First-principles data

When Si-site W in cubic Mo3Si in Pm-3n is calculated with DFT (PBEsol) (remark: not checked against measurements), the formation energy above that of the most favorable W site, at the Mo-rich extreme where the formation energy of a native defect falls to zero is 0.00 eV, the formation energy above that of the most favorable W site, at the Si-rich extreme where the formation energy of a native defect falls to zero is 3.36 eV and the relative formation energy of W (most stable site = 0) at chemical potentials midway between the two limits is 1.50 eV. When a surface Zn atom (bonded to 3 O, and to C of the adsorbate; 1.7 Å below the adsorbate-free surface's top heavy atom) beside reacted MgCp2 (split into C5H5Mg (on O and Zn) and C5H5 (on In)) on InGaZnO4 (amorphous, bare surface) (0.86 nm⁻² coverage) is calculated with PBEsol ΔSCF on r²SCAN+rVV10 geometries (remark: its lab check passed, but had no case like this; one small patch, and a learned potential made the glass; its calibration, in a metal, may not carry over; other products may be lower), the Zn 2p3/2 binding energy (referenced to the vacuum level of the adsorbate-free surface, calibrated to one measured line) is 1027.37 eV. When a N vacancy next to an interstitial H atom in h-BN (at the measured lattice, charge -1, spin 1/2, about Cs symmetry, nucleus: N with 3 B at 1.45 to 1.58 Å, 1.58 Å from the atom with the most spin, mean of 2 alike) is calculated with hybrid DFT (HSE06), the p-projected spin magnetization within the atom's PAW sphere is -0.004 electrons. When the isolated neutral V–Lu diatomic system (classical trajectories on the repulsive branch of the lowest potential curve found, at the stated c.m. energy) is calculated with scalar-relativistic CCSD(T) (remark: not checked against measurements; less sure, as one determinant describes the pair poorly), the transport cross section at 100 eV is 3.92 Å², the transport cross section at 300 eV is 2.52 Å², the transport cross section at 1000 eV is 1.45 Å² and the transport cross section at 3000 eV is 0.783 Å². We ran ωB97M-V//ωB97X-D3(BJ) on the gas-phase dissociation WF6(NHMe2)⁻ (in loosely held pieces) → WF6⁻ + HNMe2 (remark: not checked against measurements) and found that its dissociation energy at 0 K is 0.27 eV. We ran optB88-vdW//rev-vdW-DF2 on the reaction H2* + Cl* → HCl* + H* on Al-terminated Al3Ta(110) (remark: the same calculation in rev-vdW-DF2 missed its lab check; the top lies below the separated reactants or products) and found that its activation barrier with respect to the separately adsorbed reactants is 1.50 eV. We ran r²SCAN+rVV10//rev-vdW-DF2 on AlClI on the Al/Ni-terminated (110) surface of NiAl (remark: the same calculation in rev-vdW-DF2 missed its lab check; some starts fell apart, so it may be short-lived) and found that its formation energy referenced to solid Al and gas-phase HCl, HI and H2 is -3.64 eV. When an interstitial B atom in m-HfO2 (total magnetic moment 1 μB for q = +2 and 0 μB for q = +1, metastable configuration at q = +2) is calculated with HISS (remark: one charge is never the lowest (negative U); such values missed their lab check), the vertical transition energy for radiative electron capture, initial charge state +2 is 1.42 eV and the optical ionization energy (vertical) for electron detrapping from charge +1 is 4.45 eV.